Calculated properties

GaP (gallium(III) phosphide), interstitial B atom (B_i), in the q = +1 charge state by HSE06 (remark: from a small supercell, whose images affect the defect strongly) → distance from B to P (the 2 nearest P) 1.88 Å, stretching force constant between B and P (the 2 nearest P) 13.6 eV/Å², distance from B to Ga (the nearest Ga) 1.96 Å, stretching force constant between B and Ga (the nearest Ga) 14.5 eV/Å²